Simulation summary

| crystal | space group | case | functional | remark | mean Fermi velocity [10⁵ m/s] |
|---|---|---|---|---|---|
| tetragonal NiAgIr2 | P4/mmm, #123 | on the lattice of NiAgCu2 | DFT (r2SCAN) | doubtful | 3.376 |
| LaIn3 | Pm-3m | - | DFT (LDA) | doubtful | 5.833 |
| cubic MoRu2Al | Fm-3m, #225 | - | DFT (r2SCAN) | - | 2.357 |
| anti-CdI2-type Ta2C | - | -1.2% biaxial strain in the (0001) plane | DFT (r2SCAN) | doubtful | 4.709 |